Calculated properties

We ran HSE06 on the (100) surface of MgSO4 (I-4) (10.4 Å film) and found that its surface energy per unit area is 0.48 J/m^2. When a (110) slab of Sc5Rh4Sn (P4/mmm, tetragonal) (8.9 Å film) is calculated with PBEsol, the surface energy per unit area is 1.60 J/m^2. We ran HSE12s+SOC on the (10-11) surface of HfZr2 (P6/mmm) (10.0 Å film) (remark: doubtful: it includes the strain energy of another functional's geometry) and found that its surface energy per unit area is 2.00 J/m^2. We ran PBEsol on a (11-20) slab of GaPbIO6 (P312, trigonal) (5.2 Å film) and found that its surface energy per unit area is 0.83 J/m^2.